DFT results

tetragonal Zr4In2N in I4_1/amd, (110) slab, 7.8-Å-thick slab by GGA-PBEsol -> density of states within about 0.2 eV of the Fermi level 1.012 states/eV per atom
hexagonal RuCoNi2 in P-6m2, (11-20) slab, 5.1-Å-thick slab by HSE06 hybrid DFT -> calculated band gap 0.00 eV
rhombohedral ScNi8Au3 in R3m by vdW-DF-cx (remark: doubtful: the average over energy may be far from the value at the Fermi level itself, and can even change the other way) -> density of states within about 0.4 eV of the Fermi level 1.138 states/eV per atom
orthorhombic Ba2SrAg in Pnma, (010) slab, 11.1-Å-thick slab by PET-OMat-S (machine-learned potential) -> surface energy 0.22 J/m²
tetragonal GaAlSb2 in I-42d, (110) slab, 4.3-Å-thick slab by HSE06 hybrid DFT -> electron affinity 3.60 eV
tetragonal CsK2RhO2 in I4/mmm, neutral K vacancy defect (Vac_K), 30-atom host supercell, chemical potentials taken from the elemental phases by r2SCAN+D3(BJ)-ATM -> formation energy 2.19 eV
rhombohedral Sc3GaAlN5 in R3m, substitutional C impurity at the N site (C_N) (site 4 of 5), 1 out of 20 by SevenNet-0 (machine-learned potential) -> substitution energy 2.76 eV
orthorhombic Sn2Ge3SeTe4 in Imm2 by GGA-PBEsol -> lowest optical phonon at the zone centre (negative if imaginary) -36.38 cm⁻¹